Simulation summary

Compound & Space group & Theory & Remark & Enthalpy of formation [eV/atom] & experiment \\
\hline
Eu$_2$CdP$_2$ & Cmc2$_1$ & PBE+U & - & -0.9 & - \\
Cd$_3$SeTe$_2$ & I-4m2 & MACE-MPA-0 (machine-learned potential) & - & -0.5 & - \\
IrOS & Cmmm & PBE & - & -0.4 & - \\
FeNi$_2$ & Cmcm & PBE & - & -0.1 & - \\
wurtzite SiGe & P63mc & r2SCAN & doubtful: it includes the strain energy of another functional's geometry & 0.0 & - \\
RbBr & P6$_3$/mmc & PBEsol & - & -1.8 & RbBr (cubic, Fm-3m): formation enthalpy -394.6 kJ/mol (298 K) \\
ScZrPt$_4$ & F-43m & PBE & - & -0.9 & - \\
Zr$_5$NbN$_6$ & P-3m1 & MACE-MPA-0 (machine-learned potential) & - & -1.6 & - \\
CuFeOSe & P3m1 & revPBE & not the ground state; doubtful: it includes the strain energy of another functional's geometry & -0.4 & - \\
InGaNSb & R3m & PBE & doubtful: it includes the strain energy of another functional's geometry & 0.2 & - \\
InScO$_3$ & Pm-3m & revTPSS & - & -1.8 & - \\
WFeB & Fmmm & PBE & - & -0.1 & - \\